Computed values

formula  symmetry  case  functional  result
Hf-Ir-Co-In compound HfIrCoIn  F-43m, No. 216  -  r2SCAN  N(E) within ~0.4 eV of EF 0.299 states/eV per atom; spin polarisation of the electronic states near the Fermi level 66.80 %; max. atomic spin moment ms 1.329 μB
Mg4SnSb (magnesium tin antimonide)  P4/mmm, No. 123  -  LDA  N(E) within ~0.2 eV of EF 0.437 states/eV per atom
K5AuCl4  C2/m  (010) surface, 8.9 Å film  HSE06  mean NN distance 3.087 Å; slab thickness d between the centres of the outermost atoms 7.372 Å; minimum atomic pair distance r_min 3.033 Å
geikielite (MgTiO3)  R-3  Ba substituting for Mg, 1 in 14  HSE06  energy of substitution 2.2 eV